compound & symmetry & case & theory & remark & result \\
\hline
Fe2Sn & P-3m1 & - & PBEsol+DMFT & - & largest long-lived d-shell local moment in the paramagnetic state 2.086 Bohr magnetons; largest equal-time local magnetic moment of any d shell 2.441 Bohr magnetons \\
Zr2CoNiSi2 & R-3m & - & PBEsol+DMFT & - & largest long-lived d-shell local moment in the paramagnetic state 0.055 Bohr magnetons; largest equal-time local magnetic moment of any d shell 1.331 Bohr magnetons; quasiparticle mass renormalization 1.065 \\
V3WCN2 & Imm2 & - & PBEsol+DMFT & - & largest long-lived d-shell local moment in the paramagnetic state 0.267 Bohr magnetons; largest equal-time local magnetic moment of any d shell 1.789 Bohr magnetons; quasiparticle mass renormalization 1.309 \\
MnRh2Pb4 & P4/mmm & - & PBEsol+DMFT & not the ground state & largest long-lived d-shell local moment in the paramagnetic state 3.688 Bohr magnetons; largest equal-time local magnetic moment of any d shell 3.793 Bohr magnetons \\
BaRuPF & P4/nmm & +2% [100] uniaxial strain, lateral dimensions fixed & PBEsol+DMFT & - & largest long-lived d-shell local moment in the paramagnetic state 0.092 Bohr magnetons; largest equal-time local magnetic moment of any d shell 1.425 Bohr magnetons; quasiparticle mass renormalization 1.098 \\
HgFe & P4/mmm & - & PBEsol+DMFT & not the ground state & largest long-lived d-shell local moment in the paramagnetic state 2.393 Bohr magnetons; largest equal-time local magnetic moment of any d shell 2.596 Bohr magnetons \\
CrCo & Pnma & at 20 GPa & PBEsol+DMFT & - & largest long-lived d-shell local moment in the paramagnetic state 0.325 Bohr magnetons; largest equal-time local magnetic moment of any d shell 2.001 Bohr magnetons; quasiparticle mass renormalization 1.366 \\
Nb8Re & I4/mmm & at 12 gigapascals & PBEsol+DMFT & - & largest long-lived d-shell local moment in the paramagnetic state 0.113 Bohr magnetons; largest equal-time local magnetic moment of any d shell 1.728 Bohr magnetons; quasiparticle mass renormalization 1.095 \\
V12PbAs3 & Fm-3 & - & PBEsol+DMFT & - & largest long-lived d-shell local moment in the paramagnetic state 0.179 Bohr magnetons; largest equal-time local magnetic moment of any d shell 1.883 Bohr magnetons; quasiparticle mass renormalization 1.302 \\
NiMn2S4 & C2/m & - & PBEsol+DMFT & not the ground state & largest long-lived d-shell local moment in the paramagnetic state 1.191 Bohr magnetons; largest equal-time local magnetic moment of any d shell 2.208 Bohr magnetons; quasiparticle mass renormalization 2.713 \\
Sc2MnIr3 & P-3m1 & - & PBEsol+DMFT & - & largest long-lived d-shell local moment in the paramagnetic state 3.932 Bohr magnetons; largest equal-time local magnetic moment of any d shell 4.041 Bohr magnetons \\
Ti2MnAu2CoAl2 & P-4m2 & - & PBEsol+DMFT & - & largest long-lived d-shell local moment in the paramagnetic state 0.987 Bohr magnetons; largest equal-time local magnetic moment of any d shell 2.196 Bohr magnetons; quasiparticle mass renormalization 1.719 \\